First-principles data

An yttrium-on-tantalum substitution (YTa) (site 1 of 2) in 6R-TaSe2 (1 in 8) was studied in r2SCAN+rVV10, where its substitution energy equals -1.70 eV.
Cr2PdTe4 (I4_1/amd) was studied in DFT-HSE06, where its largest spin moment on one atom equals 3.237 μB.
Within DFT-PBEsol, a neutral nitrogen vacancy (VN) in AlMo2N (P6_3/mmc) (32-atom cell) is found to have a density of states within about 0.4 eV of the Fermi level of 0.683 states/eV per atom.
Within DFT-PBEsol, a (11-20)-oriented Zn3Cd2S2Se3 surface (R3m) (4.0 Å film) is found to have a theoretical smallest direct gap of 2.256 eV.
Within DFT-r2SCAN, Zn substituting for Cd (site 2 of 2) in Cd2AlBiO6 (R3) (1 in 8) is found to have a substitution energy of -0.13 eV.
Within DFT-HSE06, Ti4C2GeSn (P-6m2) is found to have a density of states within about 0.2 eV of the Fermi level of 0.320 states/eV per atom.
Within DFT-r2SCAN, a neutral aluminum vacancy (VAl) in Al2Mg6Sr (P4/mmm) (72-atom cell, from the pure elements) is found to have a defect formation energy of 0.71 eV.
Within PET-MAD-S 1.6+D3(BJ) (machine-learned potential), GaIn3As2Sb2 (Amm2) is found to have an energy of formation of -0.25 eV per atom.
Within DFT-PBEsol, Tl3AgH4 (Imm2) is found to have an energy of formation of 0.28 eV per atom.
Within optB88-vdW, HfAuCuIn (F-43m) is found to have a density of states within about 0.2 eV of the Fermi level of 0.331 states/eV per atom and a mean Fermi velocity of 7.183 10⁵ m/s.
a (010)-oriented AlGa4In surface (C2/m) (9.6 Å film) was studied in DFT-HSE06, where its theoretical band gap equals 0.00 eV.
A neutral nickel vacancy (VNi) in NiMgSi (I4/mmm) (30-atom cell) was studied in HISS, where its density of states within about 0.4 eV of the Fermi level equals 0.273 states/eV per atom.
a (110)-oriented SnMn2Sr2O8 surface (C2/m) (5.2 Å film) was studied in HISS, where its theoretical band gap equals 3.56 eV.
A mercury-on-gallium substitution (HgGa) in GaBP2 (Pmc2_1) (1 in 8) was studied in PET-MAD-S 1.6 (machine-learned potential), where its substitution energy equals 1.92 eV.
Within DFT-r2SCAN, an indium-on-platinum substitution (InPt) in fluorite-type Al2Pt (1 in 16) is found to have a density of states within about 0.4 eV of the Fermi level of 0.351 states/eV per atom.
Within DFT-r2SCAN, Na substituting for Zn in chalcopyrite ZnGeAs2 (I-42d) (1 in 8) is found to have a lattice constant a of 5.708 Å, a lattice constant c of 11.29 Å, a mean distance from the doped site to its 4 nearest neighbours of 2.648 Å and a change in volume per atom of 1.985 %.
Within HISS, a (110)-oriented MoNiO4 surface (Cmcm) (4.7 Å film) is found to have a largest spin moment on one atom of 1.748 μB.
a (11-20)-oriented Al2CuNi2 surface (P3m1) (5.9 Å film) was studied in DFT-HSE06, where its theoretical band gap equals 0.00 eV.
Within HSE06+D3, an atomically thin sheet of MoSTe (Pmmn) (1 layer) is found to have an ionization potential of 5.50 eV.
A neutral Ta-on-Fe antisite in Ta2Fe3Co (R-3m) (24-atom cell) was studied in DFT-r2SCAN, where its mean outward shift of the defect site's first shell of neighbours equals 0.062 Å and its largest shift of a host atom equals 0.065 Å.
A neutral gallium vacancy (VGa) (site 3 of 3) in Ga6InP7 (Imm2) (28-atom cell) was studied in DFT-r2SCAN, where its theoretical widest gap near the Fermi level equals 1.245 eV and its theoretical gap between filled and empty levels equals 0.000 eV.
Rh substituting for Cd in Cd2SnO4 (Pbam) (1 in 8) was studied in r2SCAN+D3(BJ)-ATM, where its theoretical widest gap near the Fermi level equals 0.275 eV and its theoretical gap between filled and empty levels equals 0.000 eV.
GaSF (R3m) was studied in rVV10, where its volume equals 19.4 Å³ per atom.
An yttrium-on-lanthanum substitution (YLa) (7-fold site) in AuLa3S6 (P-1) (1 in 9) was studied in DFT-HSE06, where its lattice constant a equals 4.541 Å, its lattice constant b equals 6.827 Å, its lattice constant c equals 8.495 Å, its mean distance from the doped site to its 7 nearest neighbours equals 2.844 Å and its change in volume per atom equals -1.355 %.
Within DFT-PBEsol, a (010)-oriented PdTa5 surface (Cmmm) (20.2 Å film) is found to have a surface energy of 2.97 J/m².
A neutral native barium interstitial (Ba(i)) in Zn4Au3MgBa2 (P-4m2) (30-atom cell) was studied in DFT-PBEsol, where its largest shift of a host atom equals 1.955 Å.
Within DFT-r2SCAN, Co substituting for Ir (9-fold site) in Ir5Sn7 (I4mm) (1 in 15) is found to have a density of states within about 0.4 eV of the Fermi level of 0.357 states/eV per atom.
Within DFT-r2SCAN, an indium-on-zirconium substitution (InZr) (6-fold site) in hexagonal ZrO (P-62m) (1 in 18) is found to have a substitution energy of 4.19 eV.
Within HISS, Al substituting for Ga (next to 6 Ga, 3 Nb and 3 V) in Nb3VGa2C2 (P3m1) (1 in 8) is found to have a density of states within about 0.4 eV of the Fermi level of 0.329 states/eV per atom.
Within DFT (LDA), a (100)-oriented CoBaSi2 surface (Pmmn) (7.7 Å film) is found to have a theoretical band gap of 0.00 eV.
Within BEEF-vdW, a (10-10)-oriented Ga2RuSc6 surface (P-62m) (19.8 Å film) (remark: doubtful: it includes the strain energy of another functional's geometry) is found to have a surface energy of 1.29 J/m².
Within DFT-PBEsol, a (100) surface slab of InZrSc (about 8 Å thick, with Pb for the outermost In) (remark: doubtful) is found to have a density of states within about 0.2 eV of the Fermi level of 1.136 states/eV per atom.